Computed values

c-BBB/Ru(0001)
functional: rev-vdW-DF2
remark: some starts fell apart, so it may be short-lived
shortest interfacial B–Ru bond, adsorbate B to surface Ru: 2.07 Å
maximum B–B bond distance in the adsorbate: 1.74 Å